Calculations on defect complex V_O + 2 H near the heterointerface of an amorphous HfO$_{2}$ film on amorphous SiO$_{2}$ (2.0 Å into the amorphous HfO2 from interface 1) with TASK (remark: one site in one model; one charge is only metastable; the passivant doesn't stay bonded at the defect; the defect moves or rebonds away from this site; an unsure charge correction; the same calculation in HSE06 missed its lab check) yield a defect level (+3/+2) above E$_{V}$ of a-HfO$_{2}$ of -0.53 eV.